r²SCAN run on tetragonal ZrGeO4 (302) surface (space group P-421m, No. 113) finished: surface energy γ = 0.90 J/m2
r²SCAN run on beta-AuTi3 (111) surface finished: surface energy γ = 2.18 J/m2
r²SCAN run on triclinic Ru9CoMn3 (001) surface (space group P1, No. 1) finished: surface energy γ = 2.59 J/m2
r²SCAN run on cubic RbB6 (111) surface (space group Pm-3m, No. 221) finished: surface energy γ = 1.30 J/m2
r²SCAN run on orthorhombic In6Cu6Y (110) surface (space group Immm, No. 71) finished: surface energy γ = 1.02 J/m2
r²SCAN run on tetragonal PdZr4Si (101) surface (space group P4/mcc, No. 124) finished: surface energy γ = 1.87 J/m2
r²SCAN run on Fe5Sn (space group C2/m), (310) surface finished: surface energy γ = 1.85 J/m2
r²SCAN+rVV10 run on triclinic Sn15TiH64 (100) surface (space group P1, No. 1) finished: surface energy γ = 0.08 J/m2
r²SCAN run on tetragonal Pd4Se (210) surface (space group P-421c, No. 114) finished: surface energy γ = 1.18 J/m2
r²SCAN+rVV10 run on tetragonal SnHg2SiP4 (123) surface (space group I-4, No. 82) finished: surface energy γ = 0.83 J/m2
r²SCAN run on monoclinic Ti4CoS8 (31-2) surface (space group C2/m, No. 12) finished: surface energy γ = 0.44 J/m2
r²SCAN run on tetragonal RuNi3Sc4 (110) surface (space group P4/mmm, No. 123), spin-unpolarized finished: surface energy γ = 1.69 J/m2
r²SCAN run on tetragonal AgBS2 (211) surface (space group I-42d, No. 122) finished: surface energy γ = 0.33 J/m2
r²SCAN run on tetragonal AgZrSc2 (111) surface (space group P4/mmm, No. 123) finished: surface energy γ = 1.38 J/m2
r²SCAN run on Ta2V3Si (space group P63/mmc), (11-20) surface finished: surface energy γ = 2.66 J/m2
r²SCAN run on hexagonal MoTiN2 (10-10) surface (space group P63/mmc, No. 194) finished: surface energy γ = 1.28 J/m2